We ran r²SCAN+rVV10 + harmonic transition-state theory on rescaled r²SCAN geometries and vibrations on interstitial nitrogen (N_i) diffusion in Rh (Fm-3m, no. 225) (under 1 bar of N2, as if the solution stayed dilute and no compound formed) (remark: the same calculation in r2SCAN missed its lab check on diffusivities) and found that its log10 P (permeability in atoms/m/s, T = 100 °C) is -21.6, its log10 P (permeability in atoms/m/s, T = 400 °C) is -3.9 and its log10 P (permeability in atoms/m/s, T = 800 °C) is 4.4.
We ran PBE0-D3(BJ)/SMD//B3LYP-D4 on aqueous Nb–N bond scission via acid hydrolysis with H3O⁺ in a NbO(OH)2-NHNbO(OH)2 cluster representing the oxidized surface of niobium nitride (3 further explicit waters, etchant at 1 mol/L, hydrolysis) (remark: this method missed its lab check; no saddle was found, so a constrained structure stands in for it; includes the metal's uptake of water; the metal may hold too few waters; forms with a further bridge, which can be much lower, were left out) and found that its Gibbs energy of activation Δ‡G from separated reactants (niobium–nitrogen bond cleavage, T = 25 °C) is -19.3 kJ mol⁻¹.
We ran harmonic transition-state theory on RPBE//rev-vdW-DF2 on CNH2* dissociation into NH2* and C* on the Ni/Si-terminated NiSi(111) surface (remark: the surface itself rearranges) and found that its log10 of the reverse rate constant in s⁻¹ at 300 °C, per site at unit coverages is 0.1.
We ran optB86b-vdW on a bilayer of GaSe-type In2SSe (S-In-In-Se from the bottom) on InSe midway between AbbA BccB and AbbA CaaC stacking (sites lettered from the bottom, anions in capitals, strained to a common lattice) (remark: not checked against measurements; sensitive to the choice of valence shells) and found that its energy referenced to the AbbA BccB configuration is 21.93 meV per unit cell and its spacing of the atomic planes bounding the van der Waals gap is 3.102 angstrom.
When an O atom (bonded to 3 In and 1 Zn at 2.01 to 2.19 Å) in In-Ga-Zn oxide (amorphous, 3:1:2 metal atomic ratio) (defect-free, quenched sample 5) is calculated with HSE06 on r²SCAN geometries (remark: such values missed their lab check; a learned potential made the glass; the sign means little, as η is near 1), the ¹⁷O quadrupole coupling C_Q (eQV_zz/h) is 2.37 MHz.
When a Ga atom (with a share of the trapped electrons; neighbours O at 1.84 and 1.86 Å; nearest metal In at 2.76 Å; 2.09 Å from the defect) at an O vacancy holding one H (charge -1; as H on metal; the missing O was bonded to 1 In and 2 Ga; nearest metals Ga at 1.9 Å, Ga at 2.1 Å, In at 2.2 Å, In at 3.5 Å and Ga at 3.7 Å) in a-In-Ga-O (cation ratio In:Ga = 1:1) is calculated with LAK ΔSCF on r²SCAN geometries (remark: not checked against measurements; a learned potential made the glass; metals trap two of the electrons, and in HSE06 such forms are almost never as stable as charge +1; without the cell's charged background, about 0.2 eV higher per unit of positive charge), the Ga 2p core-level binding energy shift relative to the Ga average in the defect-free film is -0.43 eV.
We ran optB88-vdW//r²SCAN+rVV10 on the reaction MoF6 → MoF5* + F* at a full inhibitor layer of bis(dimethylamino)dimethylsilane (bound by SiMe2(NMe2)2 + H* → SiC4H12N* + C2H7N; 2.1 per nm²), less one molecule per cell, on non-crystalline SiO2 with 4.1 surface OH groups per square nanometer (1.45 nm² cell) (remark: not checked against measurements; one patch of a glass that a learned potential made; the reference layer relaxed to a lower form; the slab has a lower form) and found that its transition-state energy referenced to the reactants at infinite separation is 1.08 eV.
When the aqueous cleavage of the Sn-O bond of Sn(OH)3-OIn(OH)2(H2O) (a cluster model of an oxide of In, Ga, Zn or Sn, such as IGZO or ITO) by HF2⁻ (3 further explicit waters, etchant at 1 mol/L, a path on which the metal first binds the new group) is calculated with ωB97M-V/SMD//B3LYP-D4 (remark: this method missed its lab check; includes the metal's uptake of water; the metal may hold too few waters; forms with a further bridge, which can be much lower, were left out), the electronic energy of the post-reactive complex measured from the reactants at infinite separation is -176.3 kJ mol⁻¹.
We ran r²SCAN+rVV10 on wurtzite GaN with Ca on 25% of the cation sites and Sn on 25% of the cation sites (stress-free, one quasi-random Ga24Ca12Sn12N48 cell) and found that its average volume per cation is 27.34 Å3, its lattice parameter ratio c/a is 1.587 and its u_avg (wurtzite internal parameter) is 0.3842.
We ran DD-RSH-CAM on tantalum in an interstitial position in β-Si3N4 (remark: a lower state may be missing; this method missed its lab check on levels) and found that its emission FWHM at 300 K for hole capture in charge state +1 is 0.58 eV.
When the recoil ejection of F from the surface of Si0.5Ge0.5(100)-(2×1), with one H on each dimer atom, then modified (H replaced by F: 1.6 per nm²) (kick along the outward normal to the F atom, which has 1 F-Si bond to the surface and is outermost, 1.22 nm² cell at 0 K) is calculated with DFT (r2SCAN) (remark: not checked against measurements), the single-point removal energy of neutral F with no geometry optimization is 5.85 eV.
We ran BEEF-vdW on rev-vdW-DF2 geometries on an ordered monolayer of the carboxylic acid C13H26O2 (R-COOH → RCOO* + ½ H2, R = dodecyl) on bare Ta(110) (4.35 molecules per nm², 1 per cell) (remark: not checked against measurements; a carboxylate has bent over, and binds through its carbon too) and found that its reaction energy per molecule relative to the uncoated surface and gas-phase molecules (negative = favorable) is -3.66 eV.
When the gas-phase dissociation HNsBu2 → CH3CH2CH(CH3)NH + CH3CHCH2CH3 (parent molecule: di-sec-butylamine) is calculated with PBE0-D3(BJ)//ωB97X-D3(BJ) (remark: not checked against measurements), the BDE(0 K) is 3.24 eV.
We ran detailed balance with unit sticking on optB88-vdW//rev-vdW-DF2 on CH3Cl on Al-terminated θ-CuAl2(001) (remark: the same calculation in rev-vdW-DF2 missed its lab check on binding energies) and found that its log10 of the rate constant for desorption in s⁻¹ at 200 °C is 11.1, its log10 of the rate constant for desorption in s⁻¹ at 300 °C is 11.6 and its log10 of the rate constant for desorption in s⁻¹ at 400 °C is 11.9.
We ran rev-vdW-DF2//r²SCAN+rVV10 on bis(tert-butylimido)bis(dimethylamido)molybdenum adsorbed on a full inhibitor layer of trimethoxy(propyl)silane (bound by Si(nPr)(OMe)3 → SiC5H13O2* + CH2O* + ½ H2; 2.0 per nm²) on clean W(110) surface (1.48 nm² cell) (remark: not checked against measurements) and found that its molecular adsorption energy, E(surface + molecule) − E(surface) − E(molecule) is -0.76 eV.
We ran HISS + transition-state theory with a kT/h prefactor on V_O near the a-La2O3/a-SiO2 interface (2.4 Å into the amorphous La2O3 from interface 1, total charge +1, reaction: H in the O vacancy → the vacancy + H on a nearby anion) (remark: one path at one site in one model; may include a change elsewhere in the stack; not checked against measurements) and found that its base-10 logarithm of the zero-point-corrected forward rate in s⁻¹ at 125 °C is -21.5, its base-10 logarithm of the zero-point-corrected forward rate in s⁻¹ at 400 °C is -7.2, its log10 kr (s⁻¹, ZPE-corrected, T = 125 °C) is 2.3 and its log10 kr (s⁻¹, ZPE-corrected, T = 400 °C) is 6.9.